monoclinic Cs3Hg4(40-1) surface [No. 12] was studied in r2SCAN+rVV10, where its work function equals 2.05 eV.
Within DFT (r2SCAN), tetragonal VCu2(105) surface [No. 139] is found to have a γ_surf of 2.04 J/m^2.
Within HSE06 with spin-orbit coupling, monoclinic Sn2Te5 [No. 12] is found to have a calculated energy gap of 0.00 eV.
Within DFT (r2SCAN), orthorhombic SrSnS3 [No. 62] is found to have a calculated energy gap of 1.12 eV.
Within DFT (r2SCAN), hexagonal Fe6Ga2B(10-10) surface [No. 189] is found to have a γ_surf of 1.82 J/m^2.
monoclinic SnSbSe2Cl [No. 12] was studied in r2SCAN+rVV10, where its density equals 5.01 g/cc, its formation energy with respect to competing phases equals 60 meV/atom and its crystal binding energy relative to isolated atoms equals 3.14 eV atom⁻¹.
Within DD-r2SCANH with spin-orbit coupling, Zn3SeS2 [P3m1] is found to have a calculated energy gap of 3.14 eV.
half-Heusler NbCoSb was studied in DFT (r2SCAN), where its maximum local moment m_max equals 0.62 Bohr magnetons, its spontaneous magnetization equals 0.22 T, its magnitude of the spin polarisation P at the Fermi energy equals 92 % and its energy gain of the FM state over the most stable alternative spin configuration equals 21 meV per magnetic atom.
Within r2SCAN+rVV10, tetragonal Ag2AlBS4 [No. 82] (remark: no self-trapped carrier was found) is found to have a hole self-trapping energy of 0.00 eV.
Within r2SCAN+rVV10, trigonal InGaSeS [No. 164] is found to have an average volume per atom of 25.5 Å^3/atom.
Within DFT (r2SCAN), orthorhombic Y2Zn2Ga3 [No. 63] is found to have a magnetic moment per atom of 0.00 μB per atom.
Sc7CrHf16N16 [Fmmm] was studied in DFT (r2SCAN), where its magnetic moment per atom equals 0.00 μB per atom.
Within r2SCAN+rVV10, rhombohedral Bi2AsTe(01-15) surface [No. 166] is found to have a γ_surf of 0.36 J/m^2.
monoclinic ZnTiTa2O8(010) surface [No. 3] was studied in DFT (r2SCAN) (remark: may be polar), where its γ_surf equals 1.34 J/m^2.
Within DFT (r2SCAN), orthorhombic ScHfGe4(102) surface [No. 38] is found to have a γ_surf of 1.16 J/m^2.
Sr2CrTaO6 [Fm-3m] was studied in DFT (r2SCAN), where its E_f equals -3.16 eV atom⁻¹.
orthorhombic ScMn2 [No. 63] was studied in DFT (r2SCAN), where its bulk modulus K equals 66 GPa.
tetragonal SrTa2Nb2O6 [No. 123] was studied in hybrid DFT (HSE06), where its calculated energy gap equals 0.00 eV.
SrCu2GeS4 [P3221] was studied in hybrid DFT (HSE06), where its E_f equals -0.94 eV atom⁻¹.
Within r2SCAN+rVV10, chalcopyrite BeSnP2(111) surface (remark: may be polar) is found to have a γ_surf of 1.27 J/m^2.
Within the study of a defect (r2SCAN, against HSE06's band edges), an interstitial copper atom in rhombohedral LaBiO3 [No. 161] is found to have a ΔH_f of the defect at E_F = E_VBM + E_g/2 in its most favorable growth limit of 1.87 eV and an interstitial formation energy at mid-gap (elemental reference) of 1.87 eV.
Within r2SCAN+U, ordered inverse spinel Mn2TiO4(100) surface is found to have a γ_surf of 1.24 J/m^2.
Within r2SCAN+rVV10, warwickite-type MgGaO(BO3) is found to have an E_f of -2.63 eV atom⁻¹.
orthorhombic Cd3Zn2TeSe4 [No. 44] was studied in r2SCAN with spin-orbit coupling, where its r²SCAN spin-splitting energy ΔE at the VBM equals 4 meV, its coefficient of the k-linear term in the valence-band-edge spin splitting calculated with r2SCAN equals 0.41 eV Å, its relative weight of the Rashba component in the r2SCAN valence-band-edge spin texture equals 61 %, its single-axis spin fraction at the valence band edge in r²SCAN equals 99 % and its overall proportion of VBM spin polarization along one axis from r2SCAN equals 98 %.